La2Ag2Au3 (space group Cmcm); r2SCAN; number of 5d electrons per gold atom in filled states: 9.6; Au 5d-band center vs. EF (occupied states): -4.82 eV
Ac2BiHO (space group I-4m2); HSE06; theoretical bandgap: 0.18 eV
pyrite iridium(IV) oxide; r2SCAN; Vzz(O): -10.1 ×10²¹ V/m²; EFG asymmetry parameter η at the O site: 0.00; magnitude of CQ(O): 6.27 MHz; highest zero-field quadrupole resonance frequency of the O nuclei: 1.88 MHz
TiTa (space group P4/mmm); r2SCAN; net spin moment: 0.00 μB per atom
AgZr4S8 (space group F-43m); r2SCAN; ratio of absorption cross-section to particle volume for a small sphere suspended in water at wavelengths of 400 to 700 nm: 8.9 μm²/μm³; ratio of absorption cross-section to particle volume for a small sphere suspended in water at wavelengths of 700 to 1350 nm: 2.0 μm²/μm³
KEr2Cu3Se5 (space group Cmcm); r2SCAN; rigidity modulus: 31.3 GPa; tensile modulus: 78.0 GPa; Poisson ratio (ν): 0.25; mass density: 6.51 g/cm^3; B: 51.4 GPa; elastic anisotropy (universal index): 0.26
Rb2PdSb2 (space group Cmcm); r²SCAN+SOC; valence-band spin-splitting energy: 0.00 meV; linear spin-splitting coefficient for holes: 0.00 eV Å; CB spin splitting: 0.00 meV; CB spin-splitting coefficient α: 0.00 eV Å
RbKHgCl4 (space group P21/m); r²SCAN+rVV10; mean atoms-in-molecules (AIM) basin volume for Rb: 28.4 Å³; mean atoms-in-molecules (AIM) basin volume for K: 21.3 Å³; mean atoms-in-molecules (AIM) basin volume for Hg: 23.8 Å³; mean atoms-in-molecules (AIM) basin volume for Cl: 35.2 Å³